Simulation summary

DD-PBE0 on HSE06 geometries gives H at an interstitial site adjacent to the O vacancy (H_{i}–V_{O}) in theta-Al2O3 (charge 0, spin 1/2, on the O site with 3 Al at a mean 1.79 Å, about Cs symmetry, nucleus: Al with 1 H at 1.72 Å and 5 O at 1.85 to 2.01 Å, 3.37 Å from the atom with the most spin) (remark: this charge is never the stable one; the isotropic part lacks core polarization) a ²⁷Al isotropic hyperfine coupling constant of 234 MHz and a ²⁷Al dipolar hyperfine coupling b (A∥ = a_iso + 2b) of 14.1 MHz.

PBEsol on HSE06 geometries gives Ge on Al's site next to Si on Al's site in wurtzite AlN in P63mc (charge +1, spin 1/2, about Cs symmetry, nucleus: Al with 4 N at 1.88 to 1.90 Å, 6.21 Å from the atom with the most spin, mean of 2 alike) (remark: this charge is never the stable one; rough, as it's sensitive to the k-mesh; the isotropic part lacks core polarization) a ²⁷Al isotropic hyperfine coupling constant of 13.4 MHz and a ²⁷Al dipolar hyperfine coupling b (A∥ = a_iso + 2b) of 0.17 MHz.